DFT results

[r2SCAN meta-GGA] NaLi₂RuF₆ (#146): electron density of states mass = 34 m_e, effective density of conduction states at 300 K = 5e+21 per cm³, distance to the next conduction band of its spin = 1.85 eV, distance to the conduction bottom of the other spin = 1.55 eV, hole density of states mass = 30 m_e, effective density of valence states at 300 K = 4.1e+21 per cm³
[r2SCAN meta-GGA] ordered ZnSe₀.₅S₀.₅ (#160): electron density of states mass = 0.17 m_e, effective density of conduction states at 300 K = 1.7e+18 per cm³, distance to the next conduction band = 1.23 eV, hole mass = 0.62 m_e, hole density of states mass = 1.4 m_e, effective density of valence states at 300 K = 4.4e+19 per cm³
[r2SCAN meta-GGA] ZnS (#156): electron density of states mass = 0.20 m_e, effective density of conduction states at 300 K = 2.3e+18 per cm³, distance to the next conduction band = 0.02 eV, hole mass = 1.3 m_e, hole density of states mass = 1.8 m_e, effective density of valence states at 300 K = 6.2e+19 per cm³ [experiment: ZnS (phase not stated): hole mass 0.58 m_e (300 K, zincblende and wurtzite not distinguished)]
[r²SCAN+rVV10] KAgSe (P63/mmc): electron density of states mass = 0.13 m_e, effective density of conduction states at 300 K = 1.1e+18 per cm³, distance to the next conduction band = 0.87 eV, hole mass = 0.41 m_e, hole density of states mass = 1.1 m_e, effective density of valence states at 300 K = 2.7e+19 per cm³
[r2SCAN meta-GGA] Sr2PuO5 (C2/c): electron density of states mass = 11 m_e, effective density of conduction states at 300 K = 9.2e+20 per cm³, distance to the next conduction band of its spin = 0.11 eV, hole mass = 9.5 m_e, hole density of states mass = 8.5 m_e, effective density of valence states at 300 K = 6.2e+20 per cm³
[r²SCAN+U] Fe₅Cr(PO₄)₆ (#146): electron density of states mass = 24 m_e, effective density of conduction states at 300 K = 3e+21 per cm³, distance to the next conduction band of its spin = 0.00 eV, distance to the conduction bottom of the other spin = 0.12 eV, hole density of states mass = 17 m_e, effective density of valence states at 300 K = 1.7e+21 per cm³
[r2SCAN meta-GGA] Cs₂SeO₃ (#164): electron density of states mass = 6.5 m_e, effective density of conduction states at 300 K = 4.2e+20 per cm³, distance to the next conduction band = 0.11 eV, hole mass = 3.9 m_e, hole density of states mass = 6.7 m_e, effective density of valence states at 300 K = 4.4e+20 per cm³
[r²SCAN+U+rVV10] Cs₂PbFeBr₆ (#71): electron density of states mass = 1.9 m_e, effective density of conduction states at 300 K = 6.8e+19 per cm³, distance to the next conduction band of its spin = 0.13 eV, hole mass = 1.4 m_e, hole density of states mass = 2.0 m_e, effective density of valence states at 300 K = 7.3e+19 per cm³
[r²SCAN+rVV10] Cs₃Ag₂PuCl₈ (#12): electron density of states mass = 7.7 m_e, effective density of conduction states at 300 K = 5.4e+20 per cm³, distance to the next conduction band of its spin = 0.09 eV, distance to the conduction bottom of the other spin = 1.58 eV, hole density of states mass = 20 m_e, effective density of valence states at 300 K = 2.2e+21 per cm³
[r²SCAN+rVV10] Cs2AgSbI6 (Fm-3m): electron density of states mass = 0.51 m_e, effective density of conduction states at 300 K = 9.3e+18 per cm³, distance to the next conduction band = 2.36 eV, hole mass = 0.32 m_e, hole density of states mass = 0.91 m_e, effective density of valence states at 300 K = 2.2e+19 per cm³
[r2SCAN meta-GGA] RaAl₂O(BO₃)₂ (#155): electron density of states mass = 0.51 m_e, effective density of conduction states at 300 K = 9.1e+18 per cm³, distance to the next conduction band = 1.59 eV, hole mass = 2.3 m_e, hole density of states mass = 3.7 m_e, effective density of valence states at 300 K = 1.8e+20 per cm³
[r2SCAN meta-GGA] Na3B6O10Br (Pnma): electron density of states mass = 0.53 m_e, effective density of conduction states at 300 K = 9.8e+18 per cm³, distance to the next conduction band = 0.73 eV, hole mass = 37 m_e, hole density of states mass = 18 m_e, effective density of valence states at 300 K = 1.8e+21 per cm³